Calculated properties

At the rev-vdW-DF2 level, CCN adsorbed on Si-terminated PtSi(011) (axes b < a < c) shows a smallest bond length between C of the adsorbate and Si of the surface of 1.77 Å, a smallest bond length between N of the adsorbate and Si of the surface of 1.74 Å, a C–C bond distance in the adsorbate of 1.29 Å and an adsorbate C–N bond length of 1.26 Å.
According to LAK on r2SCAN geometries, an In atom (bonded to 6 O at 2.05 to 2.37 Å) in non-crystalline InGaZnO4 (sample 7, generated by quenching, no defect introduced) (remark: such values missed their lab check, which had only other elements; a learned potential made the glass) has a ¹¹⁵In NMR quadrupolar coupling parameter C_Q of -210 MHz.
At the scalar-relativistic r2SCAN level, an isolated pair of neutral Al and Au atoms (lowest electronic state found, head-on collision, by centre-of-mass energy) (remark: not checked against measurements) shows an apsis of the collision at 1000 eV of 0.568 Å and an apsis of the collision at 3000 eV of 0.3952 Å.
At the B2GP-PLYP-D3(BJ)//ωB97X-D3(BJ) level, the gas-phase dissociative electron attachment e⁻ + Mo(PF3)2 → Mo(PF3)⁻ + PF3 (remark: not checked against measurements; a ground state's spin is unsure) shows a 0 K thermochemical limit for the reaction of 0.94 eV.
At the PBE0-D3(BJ)/SMD//B3LYP-D4 with no outer waters level, [Ga(C2H7NO)(H2O)4]^3+ + C2H7NO <=> [Ga(C2H7NO)(C2H8NO)(OH)(H2O)2]^3+ + H2O (aqueous) (ligand, in any protonation state: ethanolamine) (remark: the same calculation in ωB97M-V/SMD missed its lab check; the method's mean absolute error on like measurements is 8.8 log units) shows a log stability constant (log₁₀ K) at 25 °C of 10.2.
At the r2SCAN+rVV10 level, the reaction C4H10N* + H2O → BuNH2 + OH* at a full inhibitor layer of butylamine (bound by BuNH2 → C4H10N* + ½ H2; 2.5 per nm²) on bare Ru(0001) (1.57 nm² cell) (remark: this method missed its lab check on layers' densities and losses) shows a reaction energy from the separated reactants to the adsorbed products of -0.99 eV, a ΔE_rxn (separated reactants → separated products) of 0.35 eV and a desorption energy of the gaseous by-product of 1.34 eV.
According to r2SCAN on r2SCAN+rVV10 geometries, a Si atom (bonded to 3 H and N) of intact adsorbed SiH3(NiPr2) on pristine (0001) facet of α-phase Al2O3 (coverage 0.73 × 10¹⁴ cm⁻²) (remark: at best metastable, as a reacted form is lower) has a Si Bader charge (ground state) of 2.71 e, a Bader charge of Si with the core hole (hole charge included) of 1.94 e and a core-hole-induced increase in the adsorbate's Bader electron count (overestimates CT) of 0.11.
According to DD-RSH-CAM, interstitial P in monoclinic HfO2 (P21/c) (remark: a lower state may be missing; this method missed its lab check) has a trap level Et − Ev (+1/+3) of 4.44 eV, a trap depth Ec − Et (+1/+3) of 2.34 eV, a trap level Et − Ev (−1/+1) of 4.94 eV, a trap depth Ec − Et (−1/+1) of 1.84 eV, a trap level Et − Ev (−3/−1) of 5.22 eV and a trap depth Ec − Et (−3/−1) of 1.56 eV.
According to r2SCAN-D4//ωB97X-D3(BJ), the complex of WCl5 with CH3Cl produced in the gas-phase abstraction reaction between WCl6 and CH3 (calculated as a doublet) (remark: not checked against measurements; strong spin-orbit coupling is left out) has a 298 K enthalpy referenced to the isolated reactants of -116.4 kJ/mol.
According to rev-vdW-DF2, dissociation of adsorbed CH3CH2CH2CH3 into CH3CH2CH2CH2* and H* on Si-terminated CoSi2(111) (remark: not checked against measurements) has a reaction energy with each species adsorbed separately of -0.04 eV.
At the PBE0-D3(BJ)//ωB97X-D3(BJ) level, gaseous Ir(Me-amd)2 (name: bis(N,N'-dimethylacetamidinato)iridium) (remark: not checked against measurements; a ground state's spin is unsure) shows an adiabatic ionization energy (AIE) of 5.78 eV.
According to PBEsol ΔSCF on r2SCAN+rVV10 geometries, a C atom (bonded to 2 H, C and Si) of intact adsorbed Si(nPr)(OMe)3 on dried amorphous SiO2, with strained, exposed Si and 1.4 free OH per nm² (coverage 0.69 per nm²) (remark: not checked against measurements; one small patch, and a learned potential made the glass; the surface is metastable, as it has a lower form) has a core-level C 1s binding-energy shift (relative to C bonded to 2 H, C and Si in gaseous Si(nPr)(OMe)3) of 0.86 eV.
At the rev-vdW-DF2 level, the reaction Ni(cyclo[CCHCHCHCH])(CH2CHCH2)* → Ni(CH2CHCH2)* + cyclo[CCHCHCHCH]* on Ni-terminated δ-Ni2Si(100) (axes b < a < c) (remark: this method missed its lab check) shows an intrinsic activation energy of the surface step, from the adsorbed reactant of 0.54 eV.
According to PBEsol on r2SCAN geometries, Al_i in amorphous TiSi2O6 (EF at midgap) (remark: not checked against measurements; a learned potential made the glass; the cell was lower at charge +2, which isn't counted) has a stable charge state q of 3 e.
According to rev-vdW-DF2, Si-terminated Mo3Si(110) with one Si atom in the surface plane replaced by S has a z(S) − z(top atoms of clean surface) of -0.03 Å, a S displacement from the ideal lattice site of 0.10 Å, a shortest S–Mo distance of 2.46 Å, a net Bader charge of S of -0.91 e and a largest host-lattice atomic displacement u_max of 0.16 Å.
According to r2SCAN meta-GGA, SrTiO3 (Pm-3m) (cubic perovskite structure, in shear on (001) along [110], other stresses relaxed) (remark: in r2SCAN the structure is unstable, or nearly so, even before it's strained; on a coarse k-mesh that may miss the band edges) has an Eg at the highest stress reached with r2SCAN of 0.54 eV.
According to HSE06 hybrid DFT, a vacancy of W beside O on Se's site in free-standing monolayer 2H-WSe2 (remark: such sites, shapes and spins missed their lab check) has a nearest-neighbor distance of the O atom (to W) in the -1 charge state of 1.93 Å, a QB(O) at q = -1 of -1.08 e, a nearest-neighbor distance of the O atom (to W) in the -2 charge state of 1.93 Å and a QB(O) at q = -2 of -1.07 e.
According to PBE0-D3(BJ) on r2SCAN+rVV10 geometries, one H2O molecule in H-free a-SiO_xC_y with 9 at.% C (cell composition Si42C10O64) (lowest-energy solute site in one amorphous cell, centred 2.29 Å from the nearest atom of the solute-free host, minimum solute–host separation r(O–Si) = 1.96 Å) (remark: not checked against measurements; the glass is a bond-switching model; for the intact gas, which may also react with the glass) has a binding energy of the dissolved species in the host (free gas as zero, negative if bound) of -0.75 eV.
At the rev-vdW-DF2//r2SCAN+rVV10 level, the reaction [C4H9S]* + Mo(C6H6)2 → [C4H9S]Mo(C6H6)* + C6H6 at a full inhibitor layer of butanethiol (bound by BuSH → C4H9S* + ½ H2; 5.6 per nm²), less one molecule per cell, on bare TiN(100) slab (surface cell area 1.78 nm²) (remark: not checked against measurements; a structure isn't fully relaxed; other bonds change too; the reference layer relaxed to a lower form) shows a ΔE_rxn (separated reactants → separated products) of -0.18 eV.
At the RPBE//rev-vdW-DF2 level, the elementary step hfac* + HCOOH* → H(hfac)* + HCOO* over Ir(211) (Hhfac: hexafluoroacetylacetone (enol), hfac: hexafluoroacetylacetonate) shows a reaction barrier referenced to the separately adsorbed reactants of 0.50 eV.
At the scalar-relativistic MP2 level, a pair of neutral Ca and Os atoms in vacuum (pair energy minus the sum of the isolated-atom energies, lowest state found) (remark: not checked against measurements; lacks spin-orbit coupling, which matters here; far from CCSD(T), as second order isn't enough) shows an interatomic potential at 1.4 Å of 18.14 eV, an interatomic potential at 1.5 Å of 10.11 eV and an interatomic potential at 1.6 Å of 5.344 eV.
According to HSE06 band edges on the r2SCAN+rVV10 line-up, a shorted metal-ferroelectric-metal structure of Pca2_1 ZrO2(001) with Ta-terminated TaN(111) as top and bottom electrodes (thickness: 8 cation planes, electrodes: TaN (B1) strained to the film, model: abrupt single-domain, P reference: cubic fluorite) (remark: this method missed its lab check; an electrode reconstructed) has an electron Schottky barrier height with polarization pointing away from the interface of 1.30 eV, an electron injection barrier at the electrode to which the polarization points of 1.88 eV, a φBp at the interface where P points from the electrode into the film of 4.26 eV and a Φp (P pointing toward the interface) of 3.68 eV.
According to ωB97M-V//ωB97X-D3(BJ), the gas-phase dissociation ZnMe(NCO)⁻ → ZnMe⁻ + NCO (remark: not checked against measurements) has a reaction energy for dissociation at 0 K of 4.01 eV.
According to RPBE + transition-state theory with r2SCAN vibrations, a Lu vacancy in cubic Al2Lu (Fd-3m, cubic) (remark: the same calculation in r2SCAN missed its lab check on diffusion in compounds) has a log10 Dd (Dd in cm²/s, diffusivity of the defect itself, T = 300 °C) of -9.4.